DFT results

r²SCAN predicts that PtFeMo<sub>2</sub> (Pmmm, orthorhombic) has a Neel temperature of 274 K, a mean field temperature of 391 K, a Curie Weiss temperature of -462 K, a magnon bandwidth of 167 meV and a fastest magnon speed of 58 km/s. r²SCAN gives RhCa<sub>2</sub>O<sub>4</sub> (Cmmm, orthorhombic) a Neel temperature of 24 K, a mean field temperature of 276 K and a magnon bandwidth of 326 meV. r²SCAN predicts that Mn<sub>2</sub>Sr<sub>4</sub>O<sub>7</sub> (P2<sub>1</sub>/c, monoclinic) has a Neel temperature of 137 K, a mean field temperature of 348 K, a Curie Weiss temperature of -128 K, a magnon bandwidth of 52 meV and a slowest magnon speed of 0.39 km/s. r²SCAN predicts that CoO (R-3m, rhombohedral) has a Neel temperature of 367 K, a mean field temperature of 447 K, a Curie Weiss temperature of -142 K, a magnon bandwidth of 94 meV and a fastest magnon speed of 25 km/s. In experiments on CoO (Fm-3m), the Curie-Weiss temperature is -330 K (fcc magnetic ion lattice). In experiments on CoO (MgO type, Fm-3m), the Néel temperature is 292 K.